First-principles data

MgPdPb [F-43m]
functional: DFT (r2SCAN)
net spin moment: 0.00 Bohr magnetons per atom

BaTl2In2 [I4/mmm], species: O2
functional: DFT (r2SCAN)
energy release (−ΔE) on reactive uptake of O2: 7.81 eV per molecule
O2 mass uptake (step 1): 1.0 %

Li2CdSiO4 [Pmn2_1]
functional: DFT (r2SCAN)
heat of formation: -2.39 eV per atom

AgBiSeCl2 [Cmcm]
functional: r²SCAN+D4
heat of formation: -0.76 eV per atom

NaBaHI [P4/nmm]
functional: r²SCAN+rVV10
heat of formation: -0.98 eV per atom

K2TlAsS3 [P213]
functional: r²SCAN+rVV10
bulk modulus K: 18 GPa

LaAcAl2O6 [Fm-3m]
functional: hybrid DFT (HSE06)
calculated bandgap: 5.18 eV

K2Mg(TeO3)2 [R-3m]
functional: DFT (r2SCAN)
V/N: 16.7 Å3/atom

CdBeSi2O6 [C222]
functional: DFT (r2SCAN)
calculated minimum direct energy gap: 4.49 eV

Sr2CuZnSi2 [P-6m2]
functional: DFT (PBEsol)
300 K nanowire resistivity for a square cross section 8 nm on a side: 25.5 micro-ohm cm

CaPtCd [P-62m]
functional: DFT (r2SCAN)
calculated bandgap: 0.00 eV

K2TlPb [I-42m]
functional: r²SCAN+rVV10
plasma frequency along the direction where it is highest: 4.46 eV
ratio of the largest to the intermediate principal plasma frequency: 2.1

Th3GeC [Pm-3m]
functional: DFT (r2SCAN)
net spin moment: 0.00 Bohr magnetons per atom

perovskite BiInO3 [Pna2_1]
functional: DFT (r2SCAN)
net spin moment: 0.00 Bohr magnetons per atom

Ag3Ir(CN)6 [Im-3m]
functional: DFT (r2SCAN)
static dielectric constant ε_0: 2.2

Li6BeO4 [Fd-3m], temperature: 300, bands: hse06, carriers: holes, doping: 19
functional: AMSET (r²SCAN's bands fitted to HSE06's, with spin-orbit coupling)
polar optical phonon scattering rate of holes in the pure crystal at room temperature: 27.2 per ps
AMSET-predicted Seebeck coefficient α at n_h = 10¹⁹ cm⁻³ and T = 300 K: 579 uV/K

Pt3GeSi5 [Imm2]
functional: DFT (PBE)
D_calc: 8.79 g cm⁻³
energy relative to competing phases: 42 meV/atom
crystal binding energy relative to isolated atoms: 5.20 eV per atom
total density of states (TDOS) at E_F: 0.33 per eV per atom

RaIrSb [P2_13], wavelength: 633, thickness: 10
functional: DFT (r2SCAN)
smallest eigenvalue of the plasma frequency tensor: 2.32 eV
R(633 nm): 42 %
plasmonic quality factor −ε_1/ε_2 at 633 nm: 0.00
L* value: 76
color coordinate a*: -7
b* color value (+ yellow, − blue): 2

TiTcH [P4/mmm]
functional: DFT (r2SCAN)
heat of formation: -0.25 eV per atom

Ba2ZrTiS6 [P2_1/c]
functional: r²SCAN+rVV10
heat of formation: -2.05 eV per atom

orthorhombic ZnGeN2 [Pna2_1]
functional: r²SCAN+rVV10
calculated Kane energy at the minimum direct band gap: 3.12 eV

Na3BaCaN [P3m1]
functional: DFT (r2SCAN)
heat of formation: -0.34 eV per atom

Sn2(PO4)(OH) [P1]
functional: r²SCAN+rVV10
calculated bandgap: 2.55 eV

RbLiI2 [Pna21]
functional: DFT (r2SCAN)
heat of formation: -1.53 eV per atom

TaB2Se4 [P3m1]
functional: DFT (r2SCAN)
calculated bandgap: 0.00 eV

BaSn2 [P-3m1]
functional: PBEsol, quasi-harmonic to first order
PBEsol mean coefficient of linear thermal expansion (CLTE) between 300 and 1000 K: 14.8 10⁻⁶/K
orientationally averaged linear TEC α at room temperature (GGA-PBEsol): 14.6 10⁻⁶/K
GGA-PBEsol mean Grüneisen coefficient at room temperature: 1.32
PBEsol temperature derivative of pressure at constant volume at room temperature: 1.56 MPa/K

Sr2AlSbO6 [P-3m1]
functional: r²SCAN, averaged at 300 K
mean hole effective mass m_h*: 1.57 m0

CeCu2P2 [P-3m1]
functional: DFT (r2SCAN)
D_calc: 6.30 g cm⁻³
energy relative to competing phases: -53 meV/atom
crystal binding energy relative to isolated atoms: 4.57 eV per atom

Hg3SbS4Cl [P6_3mc]
functional: DFT (r2SCAN)
heat of formation: -0.36 eV per atom

AlCl3F6 [R-3]
functional: hybrid DFT (HSE06)
calculated bandgap: 4.54 eV

LiMgGaTeO6 [R3]
functional: DFT (r2SCAN)
electron effective mass m*: 0.44 m0

sphalerite (ZnS)
functional: r²SCAN, averaged at 300 K
mean hole effective mass m_h*: 0.76 m0
measured: hole mass 0.59 m_e (zincblende, 300 K)